First-principles data

When a neutral vacant Ti site (VTi) (site 6 of 7) in WTi7Si5Ge3 (Pm) (32-atom supercell, referenced to the pure elements) is calculated with PET-OMAD-S (machine-learned potential), the defect formation energy is 2.16 eV.
We ran PET-MAD-S 1.6 (machine-learned potential) on a neutral vacant B site (VB) (site 2 of 5) in InB5P3As3 (Cm) (36-atom supercell, referenced to the pure elements) and found that its defect formation energy is 0.86 eV.